Ti2GaN MAX phase: calculated and measured properties

Lattice constant a
- expt.: 3.003 Å (hexagonal)
- calculated, r²SCANh: 2.985 Å
- calculated, RPBE: 3.033 Å
- calculated, optB88-vdW: 3.014 Å
- calculated, r²SCAN: 2.997 Å
- calculated, PBE0: 2.978 Å
- calculated, r²SCAN+D4: 2.99 Å
- calculated, B3LYP: 3.018 Å
- calculated, PBEsol: 2.976 Å
- calculated, HSE06: 2.979 Å
- calculated, revTPSS: 2.985 Å
- calculated, revPBE: 3.027 Å
- calculated, LDA: 2.954 Å
- calculated, rev-vdW-DF2: 2.999 Å
- calculated, PBE: 3.012 Å

Bulk modulus
- expt.: 189 GPa (hexagonal, fit to compression data up to about 50 GPa)
- calculated, r²SCAN: 172 GPa
- calculated, PBE: 158 GPa
- calculated, SCAN: 176 GPa
- calculated, r²SCANh: 179 GPa
- calculated, HSE06: 179 GPa
- calculated, revPBE+D3: 179 GPa
- calculated, MS2: 174 GPa
- calculated, BEEF-vdW: 155 GPa
- calculated, B3LYP: 165 GPa
- calculated, PBE0: 182 GPa
- calculated, PBEsol: 172 GPa
- calculated, r²SCAN+rVV10: 176 GPa
- calculated, LDA: 183 GPa
- calculated, optB88-vdW: 160 GPa

Density
- expt.: 5.73 g/cm³ (hexagonal, from lattice parameters)
- expt.: 5.75 g/cm³ (hexagonal, calculated from lattice parameters)
- calculated, PBEsol: 5.88 g/cm³
- calculated, PBE: 5.68 g/cm³
- calculated, r²SCAN: 5.78 g/cm³
- calculated, r²SCANh: 5.83 g/cm³
- calculated, r²SCAN+rVV10: 5.82 g/cm³

Lattice constant c
- expt.: 13.3 Å (hexagonal)
- expt.: 13.33 Å (hexagonal)
- calculated, rev-vdW-DF2: 13.24 Å
- calculated, HSE06: 13.28 Å
- calculated, B3LYP: 13.33 Å
- calculated, r²SCAN: 13.25 Å
- calculated, revTPSS: 13.26 Å
- calculated, MS2: 13.25 Å
- calculated, PBE0: 13.27 Å
- calculated, rVV10: 13.38 Å
- calculated, HSE06+D3: 13.09 Å
- calculated, PBE: 13.34 Å
- calculated, PBE+D3: 13.18 Å
- calculated, LDA: 13.04 Å
- calculated, r²SCAN+rVV10: 13.22 Å
- calculated, PBEsol: 13.18 Å